With r2SCAN+rVV10, we obtain for amorphous hafnium silicon tantalum oxide (Hf0.85Si0.1Ta0.05O2.025) (remark: a learned potential made the glass) a phonon heat capacity Cv(100 K) in the harmonic approximation of 0.118 J/(g K), a phonon heat capacity Cv(150 K) in the harmonic approximation of 0.176 J/(g K), a phonon heat capacity Cv(200 K) in the harmonic approximation of 0.222 J/(g K), a phonon heat capacity Cv(250 K) in the harmonic approximation of 0.258 J/(g K), a phonon heat capacity Cv(300 K) in the harmonic approximation of 0.284 J/(g K) and a phonon heat capacity Cv(400 K) in the harmonic approximation of 0.319 J/(g K).
Calculations on amorphous Si0.289B0.355N0.355:H (24 at.% H, 2.616 g/cm3) with r2SCAN+rVV10 (remark: a learned potential made the glass; the glass is under strong stress) yield a phonon heat capacity Cv(100 K) in the harmonic approximation of 0.190 J/(g K), a phonon heat capacity Cv(150 K) in the harmonic approximation of 0.363 J/(g K), a phonon heat capacity Cv(200 K) in the harmonic approximation of 0.537 J/(g K), a phonon heat capacity Cv(250 K) in the harmonic approximation of 0.702 J/(g K), a phonon heat capacity Cv(300 K) in the harmonic approximation of 0.850 J/(g K) and a phonon heat capacity Cv(400 K) in the harmonic approximation of 1.09 J/(g K).
Calculations on amorphous Ge-Te-Se (33 at.% Te and 17 at.% Se, balance Ge) with r2SCAN+rVV10 (remark: a learned potential made the glass) yield a phonon heat capacity Cv(100 K) in the harmonic approximation of 0.205 J/(g K), a phonon heat capacity Cv(150 K) in the harmonic approximation of 0.236 J/(g K), a phonon heat capacity Cv(200 K) in the harmonic approximation of 0.250 J/(g K), a phonon heat capacity Cv(250 K) in the harmonic approximation of 0.258 J/(g K), a phonon heat capacity Cv(300 K) in the harmonic approximation of 0.262 J/(g K) and a phonon heat capacity Cv(400 K) in the harmonic approximation of 0.266 J/(g K).
Calculations on amorphous silicon aluminum magnesium oxide (Al/(Si+Al+Mg) = 0.37, Mg/(Si+Al+Mg) = 0.13) with r2SCAN+rVV10 (remark: a learned potential made the glass) yield a phonon heat capacity Cv(100 K) in the harmonic approximation of 0.263 J/(g K), a phonon heat capacity Cv(150 K) in the harmonic approximation of 0.427 J/(g K), a phonon heat capacity Cv(200 K) in the harmonic approximation of 0.565 J/(g K), a phonon heat capacity Cv(250 K) in the harmonic approximation of 0.679 J/(g K), a phonon heat capacity Cv(300 K) in the harmonic approximation of 0.772 J/(g K) and a phonon heat capacity Cv(400 K) in the harmonic approximation of 0.909 J/(g K).
Calculations on amorphous Te-Sb-Si (21 at.% Sb and 15 at.% Si, balance Te) with r2SCAN+rVV10 (remark: a learned potential made the glass) yield a phonon heat capacity Cv(100 K) in the harmonic approximation of 0.170 J/(g K), a phonon heat capacity Cv(150 K) in the harmonic approximation of 0.192 J/(g K), a phonon heat capacity Cv(200 K) in the harmonic approximation of 0.203 J/(g K), a phonon heat capacity Cv(250 K) in the harmonic approximation of 0.210 J/(g K), a phonon heat capacity Cv(300 K) in the harmonic approximation of 0.214 J/(g K) and a phonon heat capacity Cv(400 K) in the harmonic approximation of 0.218 J/(g K).
Calculations on amorphous silicon boron oxide (B/(Si+B) = 0.38) with r2SCAN+rVV10 (remark: a learned potential made the glass) yield a phonon heat capacity Cv(500 K) in the harmonic approximation of 1.04 J/(g K) and a phonon heat capacity Cv(600 K) in the harmonic approximation of 1.12 J/(g K).
With r2SCAN+rVV10, we obtain for amorphous S-As (15 at.% As, balance S) (remark: a learned potential made the glass) a phonon heat capacity Cv(100 K) in the harmonic approximation of 0.346 J/(g K), a phonon heat capacity Cv(150 K) in the harmonic approximation of 0.442 J/(g K), a phonon heat capacity Cv(200 K) in the harmonic approximation of 0.505 J/(g K), a phonon heat capacity Cv(250 K) in the harmonic approximation of 0.546 J/(g K), a phonon heat capacity Cv(300 K) in the harmonic approximation of 0.572 J/(g K) and a phonon heat capacity Cv(400 K) in the harmonic approximation of 0.602 J/(g K).
Calculations on amorphous Ge21Te79 with r2SCAN+rVV10 (remark: a learned potential made the glass) yield a phonon heat capacity Cv(100 K) in the harmonic approximation of 0.174 J/(g K), a phonon heat capacity Cv(150 K) in the harmonic approximation of 0.194 J/(g K), a phonon heat capacity Cv(200 K) in the harmonic approximation of 0.202 J/(g K), a phonon heat capacity Cv(250 K) in the harmonic approximation of 0.207 J/(g K), a phonon heat capacity Cv(300 K) in the harmonic approximation of 0.209 J/(g K) and a phonon heat capacity Cv(400 K) in the harmonic approximation of 0.212 J/(g K).
Calculations on amorphous Se-Ge-Te (39 at.% Ge and 21 at.% Te, balance Se) with r2SCAN+rVV10 (remark: a learned potential made the glass) yield a phonon heat capacity Cv(100 K) in the harmonic approximation of 0.205 J/(g K), a phonon heat capacity Cv(150 K) in the harmonic approximation of 0.242 J/(g K), a phonon heat capacity Cv(200 K) in the harmonic approximation of 0.259 J/(g K), a phonon heat capacity Cv(250 K) in the harmonic approximation of 0.269 J/(g K), a phonon heat capacity Cv(300 K) in the harmonic approximation of 0.274 J/(g K) and a phonon heat capacity Cv(400 K) in the harmonic approximation of 0.280 J/(g K).
With r2SCAN meta-GGA, we obtain for Zr-B-Si glass (17 at.% B and 9 at.% Si, balance Zr) (remark: a learned potential made the glass) a phonon heat capacity Cv(500 K) in the harmonic approximation of 0.333 J/(g K) and a phonon heat capacity Cv(600 K) in the harmonic approximation of 0.337 J/(g K).
With r2SCAN+rVV10, we obtain for amorphous Se-As-Te (40 at.% As and 17 at.% Te, balance Se) (remark: a learned potential made the glass) a phonon heat capacity Cv(100 K) in the harmonic approximation of 0.211 J/(g K), a phonon heat capacity Cv(150 K) in the harmonic approximation of 0.247 J/(g K), a phonon heat capacity Cv(200 K) in the harmonic approximation of 0.264 J/(g K), a phonon heat capacity Cv(250 K) in the harmonic approximation of 0.273 J/(g K), a phonon heat capacity Cv(300 K) in the harmonic approximation of 0.279 J/(g K) and a phonon heat capacity Cv(400 K) in the harmonic approximation of 0.284 J/(g K).
Calculations on amorphous hafnium magnesium lanthanum oxide (Hf0.82Mg0.1La0.08O1.86) with r2SCAN+rVV10 (remark: a learned potential made the glass) yield a phonon heat capacity Cv(500 K) in the harmonic approximation of 0.337 J/(g K) and a phonon heat capacity Cv(600 K) in the harmonic approximation of 0.348 J/(g K).